formula  symmetry  case  theory  remark  result
Co2LaZn5  Immm, orthorhombic  neutral V_La center, 32-atom cell, μi = μi(pure element)  r²SCAN+rVV10  doubtful: it includes the strain energy of another functional's geometry  E_form 4.74 eV
Co3PtNi2  I41/amd  (001) surface, 5.3 Å film  r²SCAN  -  work function 4.52 eV
GeO8S2  C2/m, monoclinic  Cl_O center (site 3 of 3), site fraction 1/24  rVV10  -  total magnetic moment per cell 1 μB; largest local spin magnetic moment μ_spin 0.222 μB
AlPt3  I4/mcm, tetragonal  aluminum-site vanadium, site fraction 1/8  GGA-PBEsol  -  density of states within about 0.4 eV of the Fermi energy 0.549 states/eV per atom
AuCu4Er  F-43m, cubic  Hf_Er center, site fraction 1/4  GGA-PBEsol  -  substitution energy 0.16 eV
Al8MoNiTaTi  P3m1, trigonal  -  optB88-vdW  doubtful: it includes the strain energy of another functional's geometry  formation enthalpy -0.26 eV atom⁻¹
Zr4TiC4N  Imm2  -  r²SCAN  -  average distance between Zr and its 6 nearest neighbours 2.319 Å
eta-N2Ti3 (11-20) surface  R-3m, rhombohedral  7.5 Å thick film  HSE  doubtful: it includes the strain energy of another functional's geometry  γ_surf 2.85 J/m2
Ga3In5N8  Pm, monoclinic  -  r²SCAN  -  lattice parameter a 5.928 Å; b-axis lattice constant 3.395 Å; cell length c 11.06 Å
Co2GaZr2  C2/m, monoclinic  -  r²SCAN  -  lattice parameter a 8.536 Å; b-axis lattice constant 5.213 Å; cell length c 3.984 Å; mass per unit volume 7.837 g/cc; avg. NN distance rNN 2.505 Å; average distance between Ga and its 4 nearest neighbours 2.439 Å
N5Nb2Ta3  P-6m2, hexagonal  neutral V_N center (next to 3 Nb and 3 Ta), 40-atom cell, μi = μi(pure element)  r²SCAN-L  doubtful: it includes the strain energy of another functional's geometry  E_form 4.84 eV
Cu5Ru  C2/m, monoclinic  neutral V_Ru center, 30-atom host supercell, Ru-rich regime  r²SCAN  -  E_form 0.90 eV